Within HSE06 with spin–orbit coupling, Si0.5Ge0.5/Si0.8125Ge0.0625Sn0.125 on Ge(001) (remark: the electron barrier from the first layer into the second missed its lab check) is found to have a conduction band offset Ec(Si₀.₈₁₂₅Ge₀.₀₆₂₅Sn₀.₁₂₅) − Ec(Si₀.₅Ge₀.₅) of -0.064 eV, a valence band offset Ev(Si₀.₅Ge₀.₅) − Ev(Si₀.₈₁₂₅Ge₀.₀₆₂₅Sn₀.₁₂₅) of 0.136 eV and a theoretical bandgap of Si₀.₈₁₂₅Ge₀.₀₆₂₅Sn₀.₁₂₅ of 0.745 eV.
Mo2MnSnN (P4/mmm) was studied in r2SCAN with spin–orbit coupling, where its orbital contribution to the Mo magnetic moment with spins oriented along the c axis equals 0.005 μ_B, its orbital contribution to the Mn magnetic moment with spins oriented along the c axis equals 0.029 μ_B, its orbital contribution to the Sn magnetic moment with spins oriented along the c axis equals 0.001 μ_B, its orbital moment per Mo atom (M ∥ a) equals 0.017 μ_B and its orbital moment per Sn atom (M ∥ a) equals 0.002 μ_B.
Within HSE06 hybrid DFT, the Hg vacancy in tetragonal CdHgTe₂ (P4̄m2, No. 115) (remark: further charges may be stable) is found to have an E(2+/0) - E_VBM of 0.00 eV and an E_CBM - E(2+/0) of 0.72 eV.
amorphous antimony-tellurium-selenium (16 at.% Sb, 13.4 at.% Te and 70.6 at.% Se) was studied in a learned potential (remark: the network and its density may be an artifact of the potential), where its average coordination number equals 2.217.
Tl2MnBr5 (P4/mmm) was studied in r2SCAN meta-GGA, where its Curie transition temperature equals 244 K, its mean-field ordering temperature equals 421 K, its Weiss constant θ equals 421 K, its spin-wave stiffness equals 208 meV Å² and its exchange constant A equals 1.3 pJ/m.
Within r2SCAN with HSE06 band edges, Li at the Zn position in tetragonal ZnBaPF (P4/nmm, No. 129) (in the growth regime where the defect forms most readily) is found to have a formation energy with the Fermi level at midgap of -0.10 eV.
orthorhombic Au₃Ca₂Ge (Pmm2, No. 25) was studied in r2SCAN meta-GGA, where its visible light transmittance of a 10 nm film equals 43 %.
Within r2SCAN meta-GGA, orthorhombic Li₂C₂ (Immm, No. 71) (300 K) is found to have a phonon thermal conductivity in the a direction inside one 100 nm grain of 7.6 W/(m·K), a single-grain lattice thermal conductivity κl (b axis, 100 nm grain) of 13 W/(m·K) and a κL along c in a single 100 nm grain of 8.3 W/(m·K).
The Mössbauer hyperfine parameters of 193Ir in hexagonal Ir₃Re (P6₃/mmc, No. 194) was studied in r2SCAN meta-GGA, where its Ir quadrupole splitting equals 0.34 mm/s, its zz component of the Ir electric-field-gradient tensor in its principal axis system equals 2.14 ×10²¹ V/m² and its ηQ(Ir) equals 0.35.
1L-WSi₂N₄/1L-Bi₂Se₃ was studied in r2SCAN+rVV10 with HSE06 band edges (remark: unreliable, as it has next to no gap), where its conduction band offset Ec(WSi₂N₄) − Ec(Bi₂Se₃) equals 2.504 eV.
monoclinic IrLa₃NSe (P2₁/m, No. 11) was studied in r2SCAN+rVV10, where its zz component of the Ir electric-field-gradient tensor in its principal axis system equals -18.3 ×10²¹ V/m², its ηQ(Ir) equals 0.19, its magnitude of e²qQ/h at the Ir site equals 362 MHz and its maximum iridium nuclear quadrupole resonance (NQR) frequency equals 182 MHz.
Within r2SCAN meta-GGA, orthorhombic FeNb₃Ta₂ (Cmmm, No. 65) is found to have a Weiss constant θ of 260 K.
1L-SnSe/1L-BiTeI was studied in r2SCAN+rVV10 with HSE06 band edges (remark: unreliable, as it has next to no gap; this method failed a lab check: barrier for holes), where its valence band offset Ev(BiTeI) − Ev(SnSe) equals -1.550 eV.
Within r2SCAN+rVV10, tetragonal OsO₄ (I4̄2m, No. 121) is found to have a zz component of the Os electric-field-gradient tensor in its principal axis system of 1.44 ×10²¹ V/m², a ηQ(Os) of 0.00, a magnitude of e²qQ/h at the Os site of 29.9 MHz and a maximum osmium nuclear quadrupole resonance (NQR) frequency of 14.9 MHz.
Within HSE06 with spin–orbit coupling, Al0.4375Ga0.5625N/In0.1875Ga0.8125N on GaN(10−10) (remark: this method failed a lab check: barrier for holes) is found to have a valence band offset Ev(Al₀.₄₃₇₅Ga₀.₅₆₂₅N) − Ev(In₀.₁₈₇₅Ga₀.₈₁₂₅N) of -0.424 eV.
ZrPtZn2 (Cmcm) was studied in r2SCAN meta-GGA, where its zz component of the Pt electric-field-gradient tensor in its principal axis system equals -11.8 ×10²¹ V/m² and its ηQ(Pt) equals 0.20.
monoclinic Pt₂Pd₃Fe₄ (C2/m, No. 12) was studied in r2SCAN meta-GGA, where its zz component of the Pt electric-field-gradient tensor in its principal axis system equals 5.19 ×10²¹ V/m² and its ηQ(Pt) equals 0.51.
Within HSE06 with spin–orbit coupling, holes in W3MoSe4S4 (P-6m2) is found to have a largest ratio of power factor to scattering time at 300 K with a thermopower of at least 100 μV/K in magnitude of 2.1 ×10¹⁰ W/(m K² s), a largest ratio of power factor to scattering time at 600 K with a thermopower of at least 100 μV/K in magnitude of 5.3 ×10¹⁰ W/(m K² s) and a largest ratio of power factor to scattering time at 900 K with a thermopower of at least 100 μV/K in magnitude of 17 ×10¹⁰ W/(m K² s).
Ni at the Cu position in tetragonal Cu₂AgPSe₄ (I4̄2m, No. 121) was studied in HSE06 hybrid DFT, where its E(+/0) - E_VBM equals 0.26 eV and its donor ionization energy (+/0) equals 0.99 eV.
The 197Au Mössbauer spectrum of Mg3Au2In (P4/mmm) was studied in r2SCAN meta-GGA, where its Au quadrupole splitting equals 0.27 mm/s, its zz component of the Au electric-field-gradient tensor in its principal axis system equals 2.53 ×10²¹ V/m² and its ηQ(Au) equals 0.00.
monoclinic SrEuO₂H₂I₂ (Cm, No. 8) was studied in r2SCAN+U, where its Curie transition temperature equals 0.64 K, its mean-field ordering temperature equals 0.88 K, its Weiss constant θ equals 0.88 K, its total magnon bandwidth W_mag equals 0.13 meV, its spin-wave stiffness equals 0.35 meV Å² and its exchange constant A equals 0.01 pJ/m.
rhombohedral SrZrN₂(101̄4) grown on cubic CaO(100) was studied in r2SCAN+rVV10 with HSE06 band edges, where its valence band offset Ev(SrZrN₂) − Ev(CaO) equals 2.37 eV and its conduction band offset Ec(SrZrN₂) − Ec(CaO) equals -1.79 eV.
Within r2SCAN+rVV10, monoclinic ErTlP₂Se₆ (P2₁, No. 4) is found to have a P rms displacement from equilibrium along a, ⟨u_a²⟩^(1/2), at 298 K of 0.098 Å, an RMS atomic displacement (P, b axis, 298 K) of 0.099 Å, a square root of the c-axis mean-square displacement (MSD) of P at 298 K of 0.103 Å, a Se rms displacement from equilibrium along a, ⟨u_a²⟩^(1/2), at 298 K of 0.115 Å, an RMS atomic displacement (Se, b axis, 298 K) of 0.120 Å and a square root of the c-axis mean-square displacement (MSD) of Se at 298 K of 0.117 Å.
rhombohedral PuCl₂F (R3m, No. 160) was studied in r2SCAN+rVV10, where its basal-plane hole effective mass equals 17 m_0.